Simulation summary

amorphous SiO2 with 4.1 OH per nm², gain peak (mostly the antisymmetric deformation of CH3 bonded to Si) in the infrared difference spectrum (after less before, reacting groups only, field normal to the surface, 20 cm-1 line width) of the step O-H* + SiMe3Cl → O-SiMe3* + HCl, 1.5 nm² cell by r²SCAN+rVV10 (remark: such values missed their lab check in r2SCAN+rVV10; one small patch, and a learned potential made the glass; the product may have lower forms) → vibrational frequency in the harmonic approximation 1446 cm-1
gas-phase dissociation SnH(NMe2)2⁺ → SnH(NMe2) + NMe2⁺ by ωB97M-V//ωB97X-D3(BJ) (remark: not checked against measurements; a ground state's spin is unsure; the ion is taken intact, though it has a lower isomer) → energy of dissociation at 0 K 3.47 eV
gas-phase dissociation Zr(NHMe)(OMe)3 → Zr(NHMe)(OMe)2 + OCH3 by B2GP-PLYP-D3(BJ)//ωB97X-D3(BJ) (remark: not checked against measurements) → bond strength (BDE, 0 K) 4.91 eV
wurtzite zinc oxide in P6₃mc, N dopant on an O site, charge 0, Cs but nearly C3v symmetry, atom: the defect's N, with 4 Zn as neighbours by PBEsol at r²SCAN's lattice → ω_E (stiffest axis, all other atoms clamped) 540 cm-1